Calculated properties

With GGA-PBE, we obtain for In4B2P3Sb3 [P3m1, no. 156] a formation enthalpy of 0.11 eV atom⁻¹.
With GGA-PBEsol, we obtain for HfN [P63mc, no. 186] a formation enthalpy of -1.44 eV atom⁻¹. Experiment gives HfN (Fm-3m) a formation enthalpy of -371 kJ/mol.
With SevenNet-0 (machine-learned potential), we obtain for Ni6MnV [Pmm2, no. 25] a formation enthalpy of -0.18 eV atom⁻¹.
With rev-vdW-DF2, we obtain for Sn2Ge3Si3 [P3m1, no. 156] a formation enthalpy of 0.12 eV atom⁻¹.
With r2SCAN meta-GGA, we obtain for TiLaKO4 [P4/nmm, no. 129] a formation enthalpy of -3.31 eV atom⁻¹.
With PET-OMat-S (machine-learned potential), we obtain for KMgSb [P63mc] a formation enthalpy of -0.41 eV atom⁻¹.
With WC, we obtain for AlIn3P4 [R3m, no. 160] a formation enthalpy of -0.28 eV atom⁻¹.
With PET-MAD-S 1.6 (machine-learned potential), we obtain for Ca2AsI [R-3m, no. 166] a formation enthalpy of -1.71 eV atom⁻¹.
With GGA-PBEsol, we obtain for BeTeO4 [I-4, no. 82] a formation enthalpy of -1.43 eV atom⁻¹.
With RPBE, we obtain for TaBiBa2O6 [P4/mmm, no. 123] a formation enthalpy of -2.29 eV atom⁻¹.
With revPBE+D3(BJ), we obtain for HgKCl3 [Pm-3m, no. 221] (remark: doubtful: it includes the strain energy of another functional's geometry) a formation enthalpy of -1.27 eV atom⁻¹. When HgKCl3 (phase not stated) is measured, the formation enthalpy is -1.391 eV/atom.
Calculations on GeSi4C5 [I-4m2] with PET-MAD-S 1.6 (machine-learned potential) yield a formation enthalpy of -0.20 eV atom⁻¹.
With r2SCAN meta-GGA, we obtain for In2SrBaAs2 [Pm, no. 6] (remark: doubtful: it includes the strain energy of another functional's geometry) a formation enthalpy of -0.87 eV atom⁻¹.
Calculations on Sc2Ga2AlN5 [R3m] with rev-vdW-DF2 (remark: doubtful: it includes the strain energy of another functional's geometry) yield a formation enthalpy of -1.18 eV atom⁻¹.
Calculations on Ni3CoSi8 [Pm-3m, no. 221] with DFT-LDA (remark: doubtful: it includes the strain energy of another functional's geometry) yield a formation enthalpy of -0.53 eV atom⁻¹.
With rev-vdW-DF2, we obtain for MgSiO3 [R3m, no. 160] a formation enthalpy of -2.20 eV atom⁻¹. In experiments on MgSiO3 (I), the formation enthalpy is -1548.9 kJ/mol, or -3.2107 eV/atom (298.15 K, HF solution calorimetry).
Calculations on rutile HfO2 [P42/mnm, no. 136] with revPBE yield a formation enthalpy of -3.28 eV atom⁻¹. Experimentally, HfO2 (phase not stated) has a formation enthalpy of -1147.7 kJ/mol.
With GGA-PBE, we obtain for Re2CuAl [Pmmm] (remark: doubtful: it includes the strain energy of another functional's geometry) a formation enthalpy of 0.24 eV atom⁻¹.
Calculations on Ga3InO6 [R3, no. 146] with GGA-PBEsol yield a formation enthalpy of -1.86 eV atom⁻¹.
With GGA-PBEsol, we obtain for Ga3Pd4Si [R3, no. 146] (remark: doubtful: it includes the strain energy of another functional's geometry) a formation enthalpy of -0.68 eV atom⁻¹.
Calculations on Al2BiLuO6 [P4/mmm, no. 123] with GGA-PBE yield a formation enthalpy of -2.53 eV atom⁻¹.
With GGA-PBE, we obtain for TaLaBa2O6 [C2/m, no. 12] a formation enthalpy of -3.10 eV atom⁻¹.
With revTPSS, we obtain for RuTiO3 [R3c, no. 161] (remark: doubtful: it includes the strain energy of another functional's geometry) a formation enthalpy of -1.98 eV atom⁻¹.
Calculations on Mn5Cr3O12 [R-3, no. 148] with PBE+U yield a formation enthalpy of -2.07 eV atom⁻¹.